Simulation summary

FeIr3 (Pm-3m), (110) surface, ending in FeIr over 2 Ir | r²SCAN | workfunction: 4.80 eV
CaWB3 (P2_1/m), (100) face, top layer Ca, then W | r²SCAN | workfunction: 2.64 eV
Co3Ni (Pm-3m), (100) surface, ending in 2 Co over CoNi | r²SCAN | workfunction: 4.39 eV
Ca2LaAg2Al7 (R-3m), (10-11) face, top layer Ca, then Al | r²SCAN | workfunction: 3.04 eV
Fe3Ni2Pd (Cmmm), (001) surface, ending in Ni2Pd over 3 Fe | r²SCAN | workfunction: 4.48 eV
YFe2B2 (I4/mmm), (101) face, top layer B, then Fe | r²SCAN | workfunction: 4.62 eV
Co2Si (Pnma), (001) face, top layer Co, then Si | r²SCAN | workfunction: 4.61 eV
rutile TaO2 (P4_2/mnm), (001) face, top layer TaO2, then TaO2 | r²SCAN | workfunction: 3.24 eV